Calculated properties

AlTiSiN(10-10) surface [P6_3mc, No. 186], d_slab = 9.8 Å by DFT (PBEsol) (remark: doubtful: the cells may differ in a second way, such as a distortion that only some of them made, so their differences needn't come from the stated change) → surface energy 1.44 J/m²
Ca2RuH6(1 1 1) surface [Fm-3m, No. 225], d_slab = 12.3 Å by r2SCAN+D3(BJ)-ATM → ionization potential 4.07 eV
MgPtPd4(1 0 0) surface [Cmmm, No. 65], d_slab = 7.8 Å by HSE06 hybrid DFT (remark: doubtful: it includes the strain energy of another functional's geometry) → surface energy 1.55 J/m²
Li2CaAg2As2(11-20) surface [R-3m, No. 166], d_slab = 11.0 Å by r2SCAN meta-GGA → surface energy 0.83 J/m²
Ge6Si5C3 [Cm, No. 8], P_C center (next to 4 Ge), 1 in every 6 substituted by r2SCAN+SOC (remark: doubtful: it includes the strain energy of another functional's geometry) → substitution energy -1.24 eV
Hf6PdAs2 [P31m] by r2SCAN+rVV10 → density of states within about 0.4 eV of the Fermi level 0.547 states/eV per atom
RuPtNi2Al2, thin (110)-oriented layer, thickness: approx. 8 Å by DFT (PBEsol) → work function 4.93 eV
MgPb2SSe2 [Imm2] by r2SCAN meta-GGA → computed smallest direct gap 1.465 eV
Ca2Ru3CoGe4 [P-4m2, No. 115], Fe_Ru center (site 1 of 3), 1 in every 9 substituted by r2SCAN meta-GGA → density of states within about 0.4 eV of the Fermi level 0.567 states/eV per atom
Fe2Ir [C2/m, No. 12] by HISS → density of states within about 0.2 eV of the Fermi level 0.277 states/eV per atom, spin polarisation near the Fermi level -21.19 %, largest spin moment on one atom 3.338 μB
Mn2Fe2Co3Ni9 [Pmm2, No. 25] by HSE06 hybrid DFT → density of states within about 0.4 eV of the Fermi level 0.320 states/eV per atom, spin polarisation near the Fermi level -26.95 %, largest spin moment on one atom 3.741 μB
ErTiSi(0 0 1) surface [P4/nmm, No. 129], d_slab = 7.5 Å by PET-OMat-S (machine-learned potential) → surface energy 0.58 J/m²
Sr3PbCu2O6 [C2, No. 5] by HSE12 (remark: doubtful) → net moment 0.00 μB per atom
NbRhAl2 [P4/mmm] by PET-OMAD-S (machine-learned potential) → lowest optical phonon at the zone centre (negative if imaginary) 139.2 cm⁻¹
Ru2B3 [P6_3/mmc, No. 194], Ta_Ru center, 1 in every 16 substituted by r2SCAN+rVV10 → density of states within about 0.4 eV of the Fermi level 0.219 states/eV per atom
YPdAs [P31m], neutral As vacancy (next to 3 Pd and 6 Y), 27-atom cell, from the pure elements by r2SCAN+D3(BJ)-ATM → defect formation energy 4.56 eV